Calculated properties

Task: estimate the DFT-r2SCAN result for Suzuki phase Li<sub>6</sub>MgF<sub>8</sub>.
Answer: crystallographic density D<sub>x</sub> 2.70 g/cc, energy relative to competing phases 42 meV atom⁻¹ and crystal binding energy relative to isolated atoms 4.48 eV per atom

Q: What does DFT-HSE06 give for monoclinic MoSiO<sub>4</sub> in C2/m, no. 12?
A: The calculated band gap E<sub>g</sub> is 0.84 eV.

Task: estimate the DFT-r2SCAN result for orthorhombic Cs<sub>3</sub>Na<sub>2</sub>Tl<sub>4</sub>Sn<sub>2</sub> in Immm, no. 71.
Answer: mean atomic volume 37.2 A^3/atom

Task: estimate the DFT-r2SCAN result for BaCuRuO5 in P42/mmc.
Answer: crystallographic density D<sub>x</sub> 5.26 g/cc, energy relative to competing phases 92 meV atom⁻¹ and crystal binding energy relative to isolated atoms 4.78 eV per atom

Q: What does DFT-r2SCAN give for orthorhombic NiSbAs in Pbca, no. 61?
A: The modulus of rigidity (G) is 62 GPa and the Young's modulus E is 156 GPa.

Q: What does r²SCAN+DMFT at 600 K with a fixed double counting give for monoclinic FeNi<sub>3</sub>Ge<sub>3</sub>As in Pm, no. 6 (double counting: fixed, bands: r2scan, kelvin: 600)?
A: The magnetic-ion contribution to the states at the poorer edge of the DMFT gap (0 if there is no gap or a wide band sets it) is 0.00 %.

Q: What does r²SCAN+rVV10 give for LaSc2NbS6 in P-1?
A: The crystallographic density D<sub>x</sub> is 4.00 g/cc, the energy relative to competing phases is 74 meV atom⁻¹ and the crystal binding energy relative to isolated atoms is 5.83 eV per atom.

Task: estimate the r²SCAN+rVV10 result for a (1 0 0) slab of orthorhombic SrAgBi in Pnma, no. 62.
Answer: surface energy per unit area 0.81 J/m2

Q: What does DFT-r2SCAN give for monoclinic BaScF in C2/c, no. 15 (remark: the magnetic order is undecided)?
A: The maximum on-site magnetic moment is 0.61 Bohr magnetons, the saturation magnetic polarisation J<sub>s</sub> is 0.11 T, the absolute DOS spin polarization at E<sub>F</sub> is 9 % and the E(lowest non-FM order) − E(FM) is 0.0 meV per magnetic atom.

Q: What does r²SCAN+rVV10 give for triclinic Cu<sub>3</sub>PdSbSe<sub>5</sub> in P1, no. 1?
A: The magnetic moment is 0.00 Bohr magnetons per atom.

Q: What does DFT-r2SCAN give for tetragonal CoTiN in P4/nmm, no. 129?
A: The mean atomic volume is 10.2 A^3/atom.

Q: What does DFT-r2SCAN give for the (0001) surface of Ti2N2Se in P63/mmc?
A: The surface energy per unit area is 0.54 J/m2.

Q: What does r²SCAN+rVV10 give for tetragonal Cu<sub>2</sub>ZnFeAl<sub>3</sub>Te<sub>8</sub> in P-42<sub>1</sub>m, no. 113?
A: The maximum on-site magnetic moment is 3.42 Bohr magnetons, the saturation magnetic polarisation J<sub>s</sub> is 0.00 T and the E(lowest non-FM order) − E(FM) is -393 meV per magnetic atom.

Task: estimate the r²SCAN+rVV10 result for monoclinic CrP<sub>2</sub>N<sub>4</sub> in P2/c, no. 13.
Answer: magnetic moment 0.19 Bohr magnetons per atom

Q: What does DFT-r2SCAN give for the barium lanthanum tantalum oxide BaLaTaO5 in P212121 (spin-paired calculation)?
A: The mean atomic volume is 15.2 A^3/atom.

Task: estimate the DFT-HSE06 result for double perovskite Ba<sub>2</sub>LuTaO<sub>6</sub> (non-spin-polarized).
Answer: mean atomic volume 14.7 A^3/atom

Task: estimate the DFT-r2SCAN result for orthorhombic BaFeTe<sub>3</sub> in Cmce, no. 64.
Answer: mean atomic volume 35.8 A^3/atom

Q: What does r²SCAN+rVV10 give for monoclinic ZrNb<sub>2</sub>O<sub>7</sub> in P2/c, no. 13?
A: The mean atomic volume is 12.9 A^3/atom.

Q: What does DFT-r2SCAN give for monoclinic Na<sub>2</sub>NiTi<sub>6</sub>N<sub>9</sub> in C2/m, no. 12?
A: The magnetic moment is 0.00 Bohr magnetons per atom.

Task: estimate the DFT-HSE06 result for monoclinic Li<sub>8</sub>Mn<sub>3</sub>Ge<sub>4</sub>O<sub>15</sub> in Cm, no. 8 (remark: the magnetic order is undecided).
Answer: magnetic moment 0.17 Bohr magnetons per atom

Task: estimate the DFT-r2SCAN result for tetragonal Ba<sub>3</sub>La<sub>2</sub>Sb<sub>4</sub> in I4/mmm, no. 139.
Answer: mean atomic volume 44.4 A^3/atom

Task: estimate the DFT-r2SCAN result for NaSrRuTcO6 in R3.
Answer: mean atomic volume 11.6 A^3/atom

Task: estimate the DFT-r2SCAN result for the (001) surface of Al2VO4 in Imma.
Answer: surface energy per unit area 1.67 J/m2

Q: What does DFT-r2SCAN give for tetragonal Mn<sub>2</sub>Pd<sub>2</sub>ZnAl in P4/mmm, no. 123?
A: The ΔH<sub>f</sub> is -0.51 eV per atom.

Q: What does r²SCAN+U give for cubic Cs<sub>8</sub>Cu<sub>6</sub>ReF<sub>18</sub> in Fm-3m, no. 225 (remark: the magnetic order is undecided)?
A: The maximum on-site magnetic moment is 1.47 Bohr magnetons, the saturation magnetic polarisation J<sub>s</sub> is 0.02 T and the E(lowest non-FM order) − E(FM) is 0.0 meV per magnetic atom.

Task: estimate the AMSET (on r²SCAN's bands) result for rhombohedral ordered SnSe<sub>0.125</sub>S<sub>0.875</sub> in R3, no. 146 (light: lamp, lifetime: 1, gap: HSE06, bands: semilocal).
Answer: μ<sub>n</sub> in the cell 61.8 cm²/Vs and μ<sub>p</sub> in the cell 33.2 cm²/Vs

Q: What does DFT-r2SCAN give for FeGaGe2 in P-3m1?
A: The ΔH<sub>f</sub> is 0.04 eV per atom.

Task: estimate the HSE06 fit to orders result for hexagonal FeRhO<sub>3</sub> in P6<sub>3</sub>/mmc, no. 194 (transition: Néel).
Answer: paramagnetic Curie temperature θ<sub>p</sub> by energy-mapping analysis with HSE06 -1517 K

Task: estimate the DFT-r2SCAN result for Mg3NiU2Ru3SbO20 in Cmm2.
Answer: bulk modulus B<sub>0</sub> 176 GPa

Task: estimate the r²SCAN+rVV10 result for K3Ag3As2 in R-3m.
Answer: ΔH<sub>f</sub> -0.42 eV per atom

Q: What does DFT-r2SCAN give for monoclinic Al<sub>2</sub>B in C2/m, no. 12?
A: The ΔH<sub>f</sub> is 0.02 eV per atom.

Task: estimate the r²SCAN+rVV10 result for rhombohedral C<sub>3</sub>Sb<sub>4</sub> in R-3m, no. 166.
Answer: mean atomic volume 24.5 A^3/atom